We ran r2SCAN on iron palladium antimonide (Fe3PdSb8) (P2/m) and found that its elastic constant (C11) is 179 GPa, its elastic constant (C12) is 78.1 GPa, its elastic constant (C13) is 51.6 GPa, its elastic constant (C22) is 93.0 GPa, its elastic constant (C23) is 34.7 GPa and its elastic constant (C33) is 209 GPa.